Calculated properties

Calculations on GeTaCSn (P3m1) with DFT (LDA) yield an enthalpy of formation of 0.4 eV atom⁻¹.